DFT results

Formula  Symmetry  System  Method  Result
Li2Ti3NbO8  P4332  -  GGA-PBEsol  density of states N(E) averaged over approximately EF ± 0.4 eV 0.414 states/eV per atom; Hill shear modulus 60.32 GPa; E_VRH 157.3 GPa; elastic constant C11 194.7 GPa; elastic constant C12 103.5 GPa; elastic constant C44 72.74 GPa
Ir₆CoSi₇  P4/mmm  -  r2SCAN meta-GGA  density of states N(E) averaged over approximately EF ± 0.4 eV 0.457 states/eV per atom
CoAuAgIn  I-4m2  at 3 GPa  GGA-PBEsol  density of states N(E) averaged over approximately EF ± 0.4 eV 0.775 states/eV per atom; maximum site-projected spin moment 1.161 Bohr magnetons
La₄Ni₈AgPtSb₆  I4̄2m  -  GGA-PBEsol  density of states N(E) averaged over approximately EF ± 0.4 eV 0.630 states/eV per atom
CeAgCd₂  Fm3̄m  -  GGA-PBEsol  density of states N(E) averaged over approximately EF ± 0.4 eV 2.447 states/eV per atom; spin polarisation in the vicinity of the Fermi level 54.07 %; maximum site-projected spin moment 0.639 Bohr magnetons
ordered NbS₀.₅Se₀.₅Te  P3m1  P3m1-type order, 0% pairs of dissimilar atoms  rVV10  density of states N(E) averaged over approximately EF ± 0.4 eV 0.787 states/eV per atom
Nb₁₀Sn₇  P3̄1m  -  r2SCAN+SOC  density of states N(E) averaged over approximately EF ± 0.4 eV 0.603 states/eV per atom
W₂Ru₄IrPt  P1  -  r2SCAN meta-GGA  density of states N(E) averaged over approximately EF ± 0.4 eV 0.505 states/eV per atom; energy relative to the ordered Amm2 structure -2.582 meV atom⁻¹